First-principles data

compound & space group & case & theory & result \\
\hline
Zr₂Co₃Ni & R-3m & - & SevenNet-l3i5 (machine-learned potential) & shear modulus (Hill average) 50.47 GPa; Young's modulus (Hill average) 138.2 GPa; elastic constant C11 256.4 GPa; elastic constant C12 142.1 GPa; elastic constant C13 133.0 GPa; elastic constant C33 252.7 GPa \\
SnPtS₄ & C2/m & constrained to the SnPtSe₄ lattice & r2SCAN+rVV10 & shear modulus (Hill average) 19.76 GPa; Young's modulus (Hill average) 43.75 GPa; Poisson's ratio (Hill average) 0.107 \\
ordered Hg₀.₅Cd₀.₅Te & P-4m2 & - & PBEsol & shear modulus (Hill average) 13.74 GPa; Young's modulus (Hill average) 37.14 GPa; elastic constant C11 64.11 GPa; elastic constant C12 24.94 GPa; elastic constant C13 36.14 GPa; elastic constant C33 51.90 GPa \\
Zr3TaSn2 & P-3m1 & - & PET-OMAD-S (machine-learned potential) & shear modulus (Hill average) 33.23 GPa; Young's modulus (Hill average) 91.39 GPa; elastic constant C11 196.7 GPa; elastic constant C12 113.7 GPa; elastic constant C13 61.99 GPa; elastic constant C33 229.5 GPa \\
ordered Mg₀.₇₅Hg₀.₂₅Se₀.₅Te₀.₅ & Amm2 & - & PET-OMat-S (machine-learned potential) & shear modulus (Hill average) 13.31 GPa; Young's modulus (Hill average) 35.80 GPa; Poisson's ratio (Hill average) 0.345; longitudinal speed of sound in a polycrystal 3.515 km/s; transverse speed of sound in a polycrystal 1.710 km/s; elastic Debye temperature 181.4 K \\
Pd₇Cd & Fm-3m & - & PET-MAD-S 1.6 (machine-learned potential) & shear modulus (Hill average) 44.27 GPa; Young's modulus (Hill average) 121.5 GPa; elastic constant C11 191.9 GPa; elastic constant C12 142.6 GPa; elastic constant C44 65.46 GPa; Poisson's ratio (Hill average) 0.373 \\
Mg₃HfAu₄ & P4/mmm & - & MACE-MPA-0 (machine-learned potential) & shear modulus (Hill average) 33.66 GPa; Young's modulus (Hill average) 88.97 GPa; elastic constant C11 106.1 GPa; elastic constant C12 71.94 GPa; elastic constant C13 70.26 GPa; elastic constant C33 110.9 GPa \\
Cd₃S₂Se & R3m & - & N12 & shear modulus (Hill average) 17.16 GPa; Young's modulus (Hill average) 46.63 GPa; elastic constant C11 80.79 GPa; elastic constant C12 45.73 GPa; elastic constant C13 37.95 GPa \\
OsGa₂ & Fddd & - & r2SCAN & shear modulus (Hill average) 107.8 GPa; Young's modulus (Hill average) 274.9 GPa; Poisson's ratio (Hill average) 0.275; longitudinal speed of sound in a polycrystal 5.186 km/s; transverse speed of sound in a polycrystal 2.890 km/s \\
CuSn₄ & P3₁21 & - & PET-OMat-S (machine-learned potential) & shear modulus (Hill average) 12.39 GPa; Young's modulus (Hill average) 34.09 GPa; elastic constant C11 62.41 GPa; elastic constant C12 39.55 GPa; elastic constant C13 35.35 GPa; elastic constant C33 66.85 GPa \\
FrKNaSb & P-3m1 & - & PBEsol & shear modulus (Hill average) 7.49 GPa; Young's modulus (Hill average) 18.48 GPa; elastic constant C11 27.78 GPa; elastic constant C12 8.75 GPa; elastic constant C13 7.74 GPa \\
CoS₂O₇ & P-1 & - & PET-OMat-S (machine-learned potential) & shear modulus (Hill average) 18.67 GPa; Young's modulus (Hill average) 48.18 GPa; Poisson's ratio (Hill average) 0.290; longitudinal speed of sound in a polycrystal 4.786 km/s; transverse speed of sound in a polycrystal 2.602 km/s; elastic Debye temperature 357.3 K \\
ScNiSb & F-43m & on the lattice of LuNiSb & PBEsol & shear modulus (Hill average) 60.86 GPa; Young's modulus (Hill average) 146.5 GPa; elastic constant C11 165.7 GPa; elastic constant C12 40.75 GPa; elastic constant C44 59.80 GPa \\
HgAlNO & Pmma & - & MACE-MPA-0 (machine-learned potential) & shear modulus (Hill average) 30.64 GPa; Young's modulus (Hill average) 82.20 GPa; Poisson's ratio (Hill average) 0.342; longitudinal speed of sound in a polycrystal 4.376 km/s; transverse speed of sound in a polycrystal 2.147 km/s; elastic Debye temperature 284.4 K \\
Mo₄HfSiN₂ & P-6m2 & - & SevenNet-0 (machine-learned potential) & shear modulus (Hill average) 41.00 GPa; Young's modulus (Hill average) 112.5 GPa; elastic constant C11 197.5 GPa; elastic constant C12 80.46 GPa; elastic constant C13 154.3 GPa; elastic constant C33 230.2 GPa \\
Li₂MoSe₄ & Fd-3m & - & PET-OMAD-S (machine-learned potential) & shear modulus (Hill average) 15.14 GPa; Young's modulus (Hill average) 39.86 GPa; elastic constant C11 62.57 GPa; elastic constant C12 23.02 GPa; elastic constant C44 12.65 GPa; Poisson's ratio (Hill average) 0.317 \\
Y₂Al₃ & Cmcm & constrained to the Y₂Ga₃ lattice & PET-OMat-S (machine-learned potential) & shear modulus (Hill average) 38.61 GPa; Young's modulus (Hill average) 98.41 GPa; Poisson's ratio (Hill average) 0.274; longitudinal speed of sound in a polycrystal 5.697 km/s; transverse speed of sound in a polycrystal 3.177 km/s; elastic Debye temperature 373.2 K \\
CdNiC2O6 & R-3 & - & SevenNet-0 (machine-learned potential) & shear modulus (Hill average) 35.50 GPa; Young's modulus (Hill average) 95.25 GPa; elastic constant C11 196.0 GPa; elastic constant C12 100.5 GPa; elastic constant C13 71.47 GPa; elastic constant C33 99.20 GPa \\
Li2CdSiSe3Te & Cm & - & MACE-MPA-0 (machine-learned potential) & shear modulus (Hill average) 12.91 GPa; Young's modulus (Hill average) 33.61 GPa; Poisson's ratio (Hill average) 0.302; longitudinal speed of sound in a polycrystal 3.328 km/s; transverse speed of sound in a polycrystal 1.773 km/s; elastic Debye temperature 198.5 K \\
lutetium orthotantalate & Cmc2₁ & - & SevenNet-l3i5 (machine-learned potential) & shear modulus (Hill average) 53.39 GPa; Young's modulus (Hill average) 138.6 GPa; Poisson's ratio (Hill average) 0.298; longitudinal speed of sound in a polycrystal 4.624 km/s; transverse speed of sound in a polycrystal 2.481 km/s; elastic Debye temperature 347.3 K \\
Cr2TaMoC4 & Pmm2 & - & MACE-MPA-0 (machine-learned potential) & shear modulus (Hill average) 137.2 GPa; Young's modulus (Hill average) 360.0 GPa; Poisson's ratio (Hill average) 0.313; longitudinal speed of sound in a polycrystal 7.405 km/s; transverse speed of sound in a polycrystal 3.867 km/s; elastic Debye temperature 603.8 K \\
NaCdF₃ & Pm-3m & - & PBEsol & shear modulus (Hill average) 18.58 GPa; Young's modulus (Hill average) 50.81 GPa; elastic constant C11 127.3 GPa; elastic constant C12 32.24 GPa; elastic constant C44 8.70 GPa \\
RhNi6AgAl8 & Cmmm & - & PET-OMat-S (machine-learned potential) & shear modulus (Hill average) 66.61 GPa; Young's modulus (Hill average) 174.4 GPa; Poisson's ratio (Hill average) 0.309; longitudinal speed of sound in a polycrystal 6.167 km/s; transverse speed of sound in a polycrystal 3.240 km/s; elastic Debye temperature 461.9 K \\
Mo₄CuGeC₂ & P-6m2 & - & MACE-MPA-0 (machine-learned potential) & shear modulus (Hill average) 68.70 GPa; Young's modulus (Hill average) 180.4 GPa; elastic constant C11 272.8 GPa; elastic constant C12 116.1 GPa; elastic constant C13 127.9 GPa; elastic constant C33 183.5 GPa \\